{"formula": "aqueous [Mn(NH3)(H2O)6]²⁺ ion", "case": "pentagonal bipyramidal, sextet", "xc": "ωB97M-V/SMD//B3LYP-D4 with no outer waters", "orbital energy of the HOMO [eV]": -9.461, "energy of the lowest unoccupied molecular orbital (which may be diffuse) [eV]": 0.335, "continuum-model energy of solvation [kJ/mol]": -864.7, "electric dipole moment with respect to the center of mass [D]": 7.41}
{"formula": "[Sr(C2O4)(H2O)6] (solvent: water)", "case": "square antiprismatic, singlet, ligand bound by 2 carboxyl O; ligand, in any protonation state: oxalate", "xc": "ωB97M-V/SMD//B3LYP-D4 with no outer waters", "orbital energy of the HOMO [eV]": -9.310, "energy of the lowest unoccupied molecular orbital (which may be diffuse) [eV]": 0.394, "continuum-model energy of solvation [kJ/mol]": -424.2, "dipole moment [D]": 33.46}